Q: What does rev-vdW-DF2 give for the band of the S-H stretch of SH bonded to Zn (mixed with the free S-H stretch of hydrogen-bonded SH2 bonded to Zn; one mode per cell) on mixed adlayer of H2S, SH and H on sphalerite-structure ZnS(110), formed by adsorbing one molecule per top-layer Zn and dissociating a third of the molecules (supercell cross-section 1.2 nm²)?
A: The harmonic wavenumber is 2544 cm-1.